[r2SCAN] LiZn₂Al (P-6m2): magnetic moment = 0.00 μB per atom
[r2SCAN] ThB6 (Pm-3m): highest vibration at Γ, without the longitudinal shift = 1325 cm⁻¹, lowest optical vibration = 180 cm⁻¹, root-mean-square frequency of the vibrations = 678 cm⁻¹
[r²SCAN+rVV10 with independent particles and HSE06's gap] LiGe2N3 (Cmc21): electronic permittivity by independent particles = 4.63, Abbe number = 29.1, spread of the onset of absorption between polarisations = 1.00 eV, limiting solar efficiency of a film 500 nm thick = 1.5 %, absorption coefficient at 589 nm = 0.00 per μm
[r2SCAN] Pb₃(BO₃)₂ (R-3c): magnetic moment = 0.00 μB per atom
[r²SCAN+rVV10] LaBi₃S₆ (P2₁/m): static dielectric constant = 35.0
[r2SCAN] KZnBe₃F₉ (P-6c2): density = 2.79 g/cm³, energy above competing phases = -13 meV/atom, cohesive energy = 4.82 eV/atom
[HSE06] Tl₃NbO₄ (Imm2): computed least direct gap = 3.95 eV, density = 7.08 g/cm³, energy above competing phases = -28 meV/atom
[r²SCAN+rVV10] Li₂Mg₅Ge₂Te₈ (P-3m1): density = 4.96 g/cm³, cohesive energy = 3.15 eV/atom
[r2SCAN] Mg₄Rh₃P (Im-3m): density = 6.05 g/cm³, energy above competing phases = 206 meV/atom, cohesive energy = 3.73 eV/atom, states at Fermi level = 0.64 per eV per atom
[r²SCAN+rVV10] K₂Na(BF₄)₃ (P2₁3) (remark: without LO-TO splitting): highest zone-center phonon = 1153 cm⁻¹
[r²SCAN+rVV10] CsAsO₂ (Pc): magnetic moment = 0.00 μB per atom
[a calculation of effective masses (r²SCAN on HSE06's structure, without spin-orbit coupling)] YZn₃N₃ (P6₃/mmc): hole mass in the lightest direction = 0.63 mₑ, hole mass in the heaviest direction = 3.83 mₑ, holes' distance to the next band at their edge = 0.00 eV, electrons' least distance to the next band, among the states near their edge = 0.98 eV, holes' least distance to the next band, among the states near their edge = 0.00 eV, mean mass of the heavier carrier in r2SCAN = 0.87 mₑ